First-principles data

Compound & Space group & Method & Computed minimum direct band gap [eV] \\
\hline
CrMnKCl6 & R3, rhombohedral & DFT-PBE & 1.00 \\